DFT results

crystal, system, functional, remark, result
peracetic acid oxidation of the Si–H bond of the Si model cluster Si(SiH3)3–H in aqueous solution, "oxidation in a single elementary step, 1 molar etchant, 3 more waters included explicitly", ωB97M-V/C-PCM//B3LYP-D4, "this method missed its lab check; B3LYP-D4 and ωB97M-V disagree, so the saddle may be misplaced; probably too high, as this functional overestimates saddles with a long O-O bond", "Gibbs energy barrier at 25 °C (largest rise from the reactants or any minimum reached first) 149.4 kJ/mol; log10 of the Eyring rate per bond in s⁻¹ (25 °C, 1 mol/L of etchant) -13.4"
amorphous In-Ga oxide (In:Ga = 1:1), "O atom (bonded to 2 In and 1 Ga; 3.19 Å from the defect) at an O vacancy (charge 0; the missing O was bonded to 1 In and 2 Ga; nearest metals Ga at 1.6 Å, In at 1.6 Å, Ga at 2.7 Å, Ga at 3.0 Å and In at 3.2 Å)", r2SCAN, "such values missed their lab check; a learned potential made the glass; the sign means little, as η is near 1", quadrupole coupling C_Q of ¹⁷O 4.23 MHz; field-gradient asymmetry η 0.98
rutile-type TiO2 with 2 substitutional Al on the Ti sublattice and 1 vacancy on the O sublattice per 8-formula-unit cell, "Cm configuration, lowest in energy of those found, (110) film with in-plane lattice 50% of the way from unstrained to IrO2-matched, axes in the ideal rutile setting, b ≥ a", LDA, not checked against measurements, lattice constant a 4.459 Å; lattice constant b 4.459 Å; lattice constant c 3.034 Å; volume per formula unit 30.15 Å³; largest deviation of a cell angle from 90° 1.4 degrees
gas-phase ion-pair formation e⁻ + As(OEt)3 → As(OEt)2⁺ + OEt⁻ + e⁻, -, PBE0-D3(BJ)//ωB97X-D3(BJ), not checked against measurements, thermochemical threshold energy at 0 K 8.42 eV